First-principles data

Formula, Symmetry, Case, Functional, Isotropic ¹⁴N hyperfine coupling a [MHz], Axial ¹⁴N hyperfine coupling b (A∥ = a + 2b) [MHz], Quadrupole coupling eQVzz/h of ¹⁴N [MHz], Field-gradient asymmetry η, Net spin on the atom (in its Voronoi cell) [electrons], Net s spin on the atom (in its PAW sphere) [electrons]
Si2N2O, Cmc21, "Al on Si's site next to B on Si's site, charge +1, spin 3/2, about C1 symmetry, nucleus: N with 2 Si at 1.77 Å and 1 Al at 1.90 Å, 2.99 Å from the atom with the most spin", HSE06, 7.96, 12.1, 4.56, 0.34, 0.767, 0.018